compound  system  functional  remark  initial-state N 1s core-level binding-energy shift relative to the perfect crystal, averaged over 2 atoms 4.1 Å from the defect center [eV]
beta-trisilicon tetranitride  complex formed by carbon substituting for nitrogen and a vacant nitrogen site (C_{N}–Va_{N}), charge 0, on the N site with 3 Si at 1.73 Å and the N site with 3 Si at 1.73 to 1.74 Å  r²SCAN  such values missed their lab check  0.08